{"compound": "tetragonal SrTiO3", "space_group": "I4/mcm", "system": "Re on Ti's site, charge +1, spin 1, about C1 symmetry, nucleus: Re with 6 O at 1.91 to 2.00 Å, part of the defect and with the most spin", "method": "PBEsol on HSE06 geometries", "remark": "transition-metal guests' couplings missed their lab check; some of the distortion may be the host's own; the orbital term is left out, and may be large", "anisotropic ¹⁸⁷Re hyperfine constant b (A∥ = a + 2b) [MHz]": 85.5}